Computed values

monoclinic calcium magnesium oxide (CaMgO4) (No. 14) | DFT-PBEsol | length of lattice vector a 5.106 Å | length of lattice vector b 5.014 Å | lattice parameter c 5.168 Å | ρ 3.222 g cm⁻³ | average nearest-neighbor distance ⟨dNN⟩ 1.713 Å | cell angle beta (conventional cell) 91.05 degrees
monoclinic ordered GaTe0.25Se0.5S0.25 (No. 10), chlorine at the tellurium position, 12.5% Cl | PBE+D3(BJ) | length of lattice vector a 6.569 Å | length of lattice vector b 3.826 Å | lattice parameter c 16.00 Å | average distance from the dopant site to its 3 nearest neighbors 2.533 Å | change in average atomic volume -0.440 %